DFT results

When Rh self-diffusion along the coincidence interface of Rh(111) with N-terminated wurtzite AlN(000-1) (domain-matched at 4:3 surface unit cells, 30° twist, AlN carrying strains of -0.1% and -0.1%) is calculated with RPBE (remark: the same calculation in r2SCAN missed its lab check; an idealized interface; may depend on the cell's width), the Rh self-interstitial E_m ∥ [-101] is 0.04 eV and the Rh self-interstitial E_m ∥ [1-21] is 0.04 eV.